First-principles data

orthorhombic Cu2SiS3 [No. 43] / DFT-HSE06 / theoretical E_gap 2.2 eV; vs experiment: Cu2SiS3 (phase not stated): band gap = 2.56 eV
NbCuAl [I4mm] / BEEF-vdW / theoretical E_gap 0.0 eV
tetragonal Pt2AgZn2 (101) [No. 127], 10.5 Å film / DFT-HSE06 / theoretical E_gap 0.0 eV
V6CrRu [P4/mmm] / WC / theoretical E_gap 0.0 eV
monoclinic Ru5Rh [No. 8] / DFT-HSE06 / theoretical E_gap 0.0 eV
NbPd, (100) film, about 9 Å thick (on the ordered crystal's own axes) / optB88-vdW / theoretical E_gap 0.0 eV
hexagonal GdAgSi (10-10) [No. 189], 18.1 Å film / HSEsol / theoretical E_gap 0.0 eV
hexagonal Nb2CSi (11-20) [No. 194], 4.8 Å film / r²SCAN+D3(BJ)+SOC / theoretical E_gap 0.0 eV